crystal	system	method	remark	result
Ga2O3 in the amorphous phase	Ga atom (with a share of the trapped electrons; neighbours O at 1.87, 1.91 and 1.95 Å; nearest metal Ga at 2.52 Å; 1.26 Å from the defect) at an O vacancy (charge 0; the missing O was bonded to 3 Ga; nearest metals Ga at 1.3 Å, Ga at 1.7 Å, Ga at 2.4 Å, Ga at 3.3 Å and Ga at 3.7 Å)	HSE06 on r2SCAN geometries	such values missed their lab check; a learned potential made the glass; the sign means little, as η is near 1	quadrupole coupling C_Q of ⁷¹Ga 25.5 MHz; field-gradient asymmetry η 0.96
amorphous In-Ga-Zn-O (In:Ga:Zn = 3:1:2)	Ga atom (bonded to 4 O; 3.54 Å from the defect) at an O vacancy (charge +2; the missing O was bonded to 2 In and 1 Ga; nearest metals In at 2.3 Å, In at 2.4 Å, Ga at 2.6 Å, Zn at 3.4 Å and Ga at 3.5 Å)	HSE06 on r2SCAN geometries	such values missed their lab check; a learned potential made the glass	quadrupole coupling C_Q of ⁷¹Ga 11.0 MHz
amorphous In-Ga-Zn oxide (In:Ga:Zn = 2:2:1)	Ga atom (neighbours O at 1.84, 1.92, 1.95, 2.02 and 2.17 Å; nearest metal Zn at 3.08 Å; 2.49 Å from the defect) at interstitial H (charge +1; as a hydroxyl; nearest metals Ga at 2.5 Å, Zn at 2.6 Å, In at 2.8 Å, In at 2.8 Å and In at 3.0 Å)	LAK on r2SCAN geometries	such values missed their lab check; a learned potential made the glass; the sign means little, as η is near 1	quadrupole coupling C_Q of ⁷¹Ga -16.5 MHz; field-gradient asymmetry η 0.98
low-density a-InGaZnO4 model with ρ = 5.24 g·cm⁻³	Ga atom (bonded to 4 O; 3.82 Å from the defect) at interstitial H (charge -1; as H on metal; nearest metals Ga at 1.6 Å, Zn at 1.8 Å, Ga at 3.0 Å, Zn at 3.2 Å and Ga at 3.3 Å)	LAK on r2SCAN geometries	such values missed their lab check; a learned potential made the glass; usually not the lowest form at this charge	quadrupole coupling C_Q of ⁷¹Ga 9.9 MHz
amorphous In-Ga-Zn-O (In:Ga:Zn = 2:3:1)	Ga atom (bonded to 4 O; to 5 O without the defect; 3.57 Å from the defect) at interstitial H (charge -1; as H on metal; nearest metals Ga at 1.5 Å, Ga at 1.9 Å, Ga at 3.1 Å, Ga at 3.6 Å and In at 3.8 Å)	HSE06 on r2SCAN geometries	such values missed their lab check; a learned potential made the glass; usually not the lowest form at this charge; includes a lasting rearrangement of the glass	quadrupole coupling C_Q of ⁷¹Ga -27.2 MHz
amorphous Ga-Zn-O with Ga:Zn = 5:1	Ga atom (bonded to 5 O; 3.50 Å from the defect) at an O vacancy holding one H (charge +1; as H on metal; the missing O was bonded to 3 Ga; nearest metals Ga at 1.8 Å, Ga at 2.0 Å, Ga at 2.0 Å, Zn at 3.2 Å and Ga at 3.4 Å)	HSE06 on r2SCAN geometries	such values missed their lab check; a learned potential made the glass; includes a lasting rearrangement of the glass	quadrupole coupling C_Q of ⁷¹Ga 37.6 MHz
amorphous In-Ga-O with In:Ga = 1:5	Ga atom (bonded to 5 O; 3.91 Å from the defect) at interstitial H (charge -1; as a hydroxyl; nearest metals Ga at 2.4 Å, Ga at 2.4 Å, In at 2.5 Å, In at 2.6 Å and Ga at 3.0 Å)	r2SCAN meta-GGA	such values missed their lab check; a learned potential made the glass; metals trap two of the electrons, and in HSE06 such forms are almost never as stable as charge +1	quadrupole coupling C_Q of ⁷¹Ga 6.8 MHz; field-gradient asymmetry η 0.72
amorphous In-Ga-O with In:Ga = 1:1	Ga atom (bonded to 4 O at 1.82 to 1.84 Å), non-defective cell, melt-quench realization 4	LAK on r2SCAN geometries	such values missed their lab check; a learned potential made the glass; the sign means little, as η is near 1	quadrupole coupling C_Q of ⁷¹Ga 5.2 MHz
amorphous In-Ga-Zn-O (In:Ga:Zn = 1:4:1)	Ga atom (bonded to 4 O; to 5 O without the defect; 3.41 Å from the defect) at an O vacancy holding one H (charge +1; as H on metal; the missing O was bonded to 1 In and 2 Ga; nearest metals Ga at 1.7 Å, Ga at 1.9 Å, In at 2.2 Å, Ga at 3.4 Å and In at 3.4 Å)	HSE06 on r2SCAN geometries	such values missed their lab check; a learned potential made the glass	quadrupole coupling C_Q of ⁷¹Ga 16.0 MHz
amorphous In-Ga-Zn-O (In:Ga:Zn = 1:3:2)	Ga atom (bonded to 4 O at 1.83 to 1.86 Å) (the higher in coupling of 2 such), non-defective cell, melt-quench realization 2	r2SCAN with semicore states	such values missed their lab check; a learned potential made the glass	quadrupole coupling C_Q of ⁷¹Ga 21.2 MHz